Calculations on a free-standing (100) slab, 1.1 nm thick, of copper dialuminide (CuAl$_2$) (I4/mcm) (11 atomic layers, both faces Al-terminated and cut 1.09 Å above the next Al layer, with 3.5 H atoms/nm² adsorbed in an ordered layer on the top face, 300 K, current along [010]) with DFT-r2SCAN (remark: not checked against measurements; partly reconstructed from the ideal cut) yield a ballistic conductance per width of 9.82 G₀/nm, a ballistic conductance per cross-sectional area of 0.693 ×10¹⁵ S/m², a ratio to the bulk's ballistic conductance per area of 0.746, a ratio to the bulk's conductivity (at the same constant relaxation time) of 0.559 and a ratio to the clean film's ballistic conductance (along the same crystal direction) of 0.844. Calculations on a free-standing (110) slab, 2.39 nm thick, of ScAl (Pm-3m) (10 atomic layers, 300 K, current along [001]) with RPBE on rescaled r2SCAN geometries (remark: not checked against measurements) yield a ballistic conductance per width of 11.9 G₀/nm, a ballistic conductance per cross-sectional area of 0.381 ×10¹⁵ S/m², a ratio to the bulk's ballistic conductance per area of 1.00 and a ratio to the bulk's conductivity (at the same constant relaxation time) of 0.902. With RPBE on rescaled PBEsol geometries, we obtain for a free-standing 1.13 nm thick (111) film of Pt (Fm-3m) (5 atomic layers, with 7.5 N atoms/nm² adsorbed in an ordered layer on the top face, 300 K, current along [10-1]) (remark: not checked against measurements) a ballistic conductance per width (Fermi level shifted by -0.2 eV) of 18.7 G₀/nm, a ballistic conductance per width (Fermi level shifted by -0.1 eV) of 19.6 G₀/nm, a ballistic conductance per width (Fermi level shifted by +0.1 eV) of 15.3 G₀/nm and a ballistic conductance per width (Fermi level shifted by +0.2 eV) of 12.6 G₀/nm. With PBEsol on rescaled r2SCAN geometries, we obtain for a free-standing (10-10) slab, 1.17 nm thick, of elemental ruthenium (Ru) (P6$_3$/mmc) (10 atomic layers, both faces Ru-terminated and cut 0.78 Å above the next layer, with 8.7 Cl atoms/nm² adsorbed in an ordered layer on the top face, 300 K, current along [1-210]) (remark: not checked against measurements; functionals differ widely on its moments; the adsorbed atoms are so close that they probably repel and overlap) a ballistic conductance per width of 18.6 G₀/nm, a ballistic conductance per cross-sectional area of 1.24 ×10¹⁵ S/m², a ratio to the bulk's ballistic conductance per area of 0.840, a ratio to the bulk's conductivity (at the same constant relaxation time) of 0.573, a share of the ballistic conductance in the majority spin channel of 50 % and a ratio to the clean film's ballistic conductance (along the same crystal direction) of 0.883. Calculations on a free-standing (001) slab, 2.86 nm thick, of Ru$_2$Al$_3$ (I4/mmm) (20 atomic layers, both faces Al-terminated and cut 1.26 Å above the next Ru layer, 300 K, current along [110]) with DFT-r2SCAN (remark: not checked against measurements) yield a ballistic conductance per width (Fermi level shifted by -0.2 eV) of 21.1 G₀/nm, a ballistic conductance per width (Fermi level shifted by -0.1 eV) of 19.4 G₀/nm, a ballistic conductance per width (Fermi level shifted by +0.1 eV) of 17.0 G₀/nm and a ballistic conductance per width (Fermi level shifted by +0.2 eV) of 15.9 G₀/nm. Calculations on a free-standing (11-20) slab, 0.43 nm thick, of Al$_3$Ir (P6$_3$/mmc) (2 atomic layers, 300 K, current along [0001]) with PBEsol + non-self-consistent spin-orbit coupling on rescaled r2SCAN geometries (remark: not checked against measurements) yield a ballistic conductance per width of 2.75 G₀/nm, a ballistic conductance per cross-sectional area of 0.500 ×10¹⁵ S/m², a ratio to the bulk's ballistic conductance per area of 1.32 and a ratio to the bulk's conductivity (at the same constant relaxation time) of 1.34. Calculations on a free-standing (100) slab, 5.01 nm thick, of iridium (Ir) (Fm-3m) (26 atomic layers, 300 K, current along [001]) with PBEsol on rescaled r2SCAN geometries (remark: not checked against measurements) yield a ballistic conductance per width (Fermi level shifted by -0.2 eV) of 109 G₀/nm, a ballistic conductance per width (Fermi level shifted by -0.1 eV) of 110 G₀/nm, a ballistic conductance per width (Fermi level shifted by +0.1 eV) of 114 G₀/nm and a ballistic conductance per width (Fermi level shifted by +0.2 eV) of 116 G₀/nm. Calculations on a free-standing 3.03 nm thick (10-10) film of WC (P-6m2) (24 atomic layers, unlike faces with the top one C-terminated, 300 K, current along [0001]) with RPBE on rescaled r2SCAN geometries (remark: not checked against measurements; functionals differ widely on its moments) yield a ballistic conductance per width (Fermi level shifted by -0.2 eV) of 16.0 G₀/nm, a ballistic conductance per width (Fermi level shifted by -0.1 eV) of 15.8 G₀/nm, a ballistic conductance per width (Fermi level shifted by +0.1 eV) of 15.2 G₀/nm and a ballistic conductance per width (Fermi level shifted by +0.2 eV) of 14.3 G₀/nm. With PBEsol + non-self-consistent spin-orbit coupling on rescaled r2SCAN geometries, we obtain for a free-standing (0001) slab, 0.45 nm thick, of rhenium (Re) (P6$_3$/mmc) (2 atomic layers, 300 K, current along [1-100]) (remark: not checked against measurements) a ballistic conductance per width of 8.60 G₀/nm, a ballistic conductance per cross-sectional area of 1.50 ×10¹⁵ S/m², a ratio to the bulk's ballistic conductance per area of 1.54 and a ratio to the bulk's conductivity (at the same constant relaxation time) of 1.39. With PBEsol on rescaled r2SCAN geometries, we obtain for a free-standing 0.65 nm thick (0001) film of Os (P63/mmc) (3 atomic layers, with 7.7 F atoms/nm² adsorbed in an ordered layer on the top face, 300 K, current along [11-20]) (remark: not checked against measurements) a ballistic conductance per width (Fermi level shifted by -0.2 eV) of 8.68 G₀/nm, a ballistic conductance per width (Fermi level shifted by -0.1 eV) of 8.40 G₀/nm, a ballistic conductance per width (Fermi level shifted by +0.1 eV) of 9.03 G₀/nm and a ballistic conductance per width (Fermi level shifted by +0.2 eV) of 9.31 G₀/nm. With RPBE on rescaled r2SCAN geometries, we obtain for a free-standing (001) slab, 0.57 nm thick, of tantalum monophosphide (TaP) (I4$_1$md) (4 atomic layers, unlike faces with the top one Ta-terminated, with 9 N atoms/nm² adsorbed in an ordered layer on the top face, 300 K, current along the less conductive in-plane <100> axis) (remark: not checked against measurements) a ballistic conductance per width (Fermi level shifted by -0.2 eV) of 4.79 G₀/nm, a ballistic conductance per width (Fermi level shifted by -0.1 eV) of 5.57 G₀/nm, a ballistic conductance per width (Fermi level shifted by +0.1 eV) of 4.25 G₀/nm and a ballistic conductance per width (Fermi level shifted by +0.2 eV) of 3.62 G₀/nm. Calculations on a free-standing (101) slab, 0.83 nm thick, of iridium monosilicide (IrSi) (Pnma) (12 atomic layers, both faces Ir-terminated and cut 0.21 Å above the next Si layer, 300 K, current along [010]) with PBEsol on rescaled r2SCAN geometries (remark: not checked against measurements; functionals differ widely on its moments) yield a ballistic conductance per width of 7.73 G₀/nm, a ballistic conductance per cross-sectional area of 0.723 ×10¹⁵ S/m², a ratio to the bulk's ballistic conductance per area of 1.04 and a ratio to the bulk's conductivity (at the same constant relaxation time) of 0.750.